DFT results

LaRhP (I41md), Cl substituting for P, 1 in 10 by r2SCAN => a-axis lattice constant 4.134 Å, unit-cell edge length c 14.51 Å, average bond length at the dopant site (3 nearest neighbors) 2.616 Å, volumetric strain based on volume per atom 0.560 %
Fe4Pt (I4/m, No. 87), (1 1 0) face, 4.6 Å slab by r2SCAN => D(E) averaged from about 0.2 eV below to about 0.2 eV above E_F 1.000 states/eV per atom, spin polarization ratio near the Fermi energy -69.01 %, max. atomic spin moment m_s 3.254 μB
Mo4AlS8 (I-4m2, No. 119), (0 0 1) face, 14.5 Å slab by HSE06 => ionisation energy 5.64 eV
Bi2O2ClBr (P4mm, No. 99) by rev-vdW-DF2 => CBM effective mass 0.40 mₑ
rock-salt InP (Fm-3m), Hf substituting for In, 12.5% Hf by r2SCAN => a-axis lattice constant 5.483 Å, average bond length at the dopant site (6 nearest neighbors) 2.685 Å, volumetric strain based on volume per atom -0.625 %
Ge3Si2 (I-4m2, No. 119), substitutional Bi impurity at the Si site (site 1 of 2), substituted fraction x = 1/20 by r2SCAN+SOC (remark: doubtful: it includes the strain energy of another functional's geometry) => substitution energy 1.70 eV
Ta5Te2 (I4/mmm) by HSE12s => D(E) averaged from about 0.2 eV below to about 0.2 eV above E_F 0.469 states/eV per atom
Ag4CuIn (Amm2, No. 38) by PBEsol => D(E) averaged from about 0.2 eV below to about 0.2 eV above E_F 0.290 states/eV per atom, Hill-averaged shear modulus G_H 25.28 GPa, Young's modulus (Voigt–Reuss–Hill average) 70.49 GPa, Poisson's ratio (Hill) 0.394, isotropic aggregate V_P 3.773 km/s, speed of sound (shear waves, polycrystal) 1.578 km/s